| Formula | Space group | Functional | Result |
|---|---|---|---|
| Ca3RhCu3 | C2/m | r2SCAN meta-GGA | mean Bader basin volume (Ca) 15.2 Å³; mean Bader basin volume (Rh) 26.4 Å³; mean Bader basin volume (Cu) 25.7 Å³ |
| Y4AlSn3 | Pmm2 | r2SCAN meta-GGA | mean Bader basin volume (Y) 18.4 Å³; mean Bader basin volume (Al) 29.4 Å³; mean Bader basin volume (Sn) 37.6 Å³ |
| KNaGdNbO5 | P4/nmm | r2SCAN meta-GGA | mean Bader basin volume (K) 19.9 Å³; mean Bader basin volume (Na) 8.0 Å³; mean Bader basin volume (Gd) 14.3 Å³; mean Bader basin volume (Nb) 10.2 Å³; mean Bader basin volume (O) 15.8 Å³ |
| NiCr2V3(PO4)6 | P1 | r2SCAN+U | mean Bader basin volume (Ni) 8.7 Å³; mean Bader basin volume (Cr) 8.8 Å³; mean Bader basin volume (V) 7.5 Å³; mean Bader basin volume (P) 2.8 Å³; mean Bader basin volume (O) 14.6 Å³ |
| Sr7Ir4O15 | P21 | r2SCAN meta-GGA | mean Bader basin volume (Sr) 16.5 Å³; mean Bader basin volume (Ir) 11.7 Å³; mean Bader basin volume (O) 13.3 Å³ |
| VP3 | Imm2 | r2SCAN meta-GGA | mean Bader basin volume (V) 9.2 Å³; mean Bader basin volume (P) 15.8 Å³ |
| Mg2(BO3)F | Pnma | r2SCAN meta-GGA | mean Bader basin volume (Mg) 4.6 Å³; mean Bader basin volume (B) 1.5 Å³; mean Bader basin volume (O) 14.7 Å³; mean Bader basin volume (F) 12.9 Å³ |
| CaCuZn | Pmma | r2SCAN meta-GGA | mean Bader basin volume (Ca) 14.5 Å³; mean Bader basin volume (Cu) 22.8 Å³; mean Bader basin volume (Zn) 24.4 Å³ |